PBEsol predicts that tetragonal Cr₅Ir intermetallic (P4/mmm, no. 123) (-1.5% (001) biaxial strain) (remark: doubtful) has a magnetic moment per atom of 0.06 μB/atom. rev-vdW-DF2 predicts that monoclinic CMn₂N₂O₂ (C2/m, no. 12) has a magnetic moment per atom of 0.00 μB/atom. LDA predicts that trigonal Nb₃CrAl₂Ge₂ (niobium chromium aluminum germanide) (P3m1, no. 156) (remark: not the ground state) has a magnetic moment per atom of 0.10 μB/atom. LDA gives monoclinic Ti₂ZrMoSe₈ (titanium zirconium molybdenum selenide) (P2/m, no. 10) a magnetic moment per atom of 0.00 μB/atom. r2SCAN+SOC gives CaCrF6 (R-3) a magnetic moment per atom of 0.25 μB/atom. PBEsol gives tetragonal HfMnRhIr intermetallic (P4̄2m, no. 111) (in the unit cell of HfMnRhFe) a magnetic moment per atom of 1.14 μB/atom. GAM gives YFeCo (Imma) a magnetic moment per atom of 1.08 μB/atom. HSE06 predicts that orthorhombic BrCrI₂ (Cmcm, no. 63) (remark: not the ground state) has a magnetic moment per atom of 0.75 μB/atom. PBEsol gives tetragonal ScNb₄Fe₅ intermetallic (P4/mmm, no. 123) ([100] axis strained uniaxially by -1.2%) a magnetic moment per atom of 0.29 μB/atom. TASK gives Mn3FeNi4 (P4/mmm) a magnetic moment per atom of 2.22 μB/atom. PBEsol+SOC gives CuAu-I-type MnPt a magnetic moment per atom of 0.00 μB/atom. optPBE-vdW gives hexagonal TmZnAl intermetallic (P6₃/mmc, no. 194) a magnetic moment per atom of 0.45 μB/atom.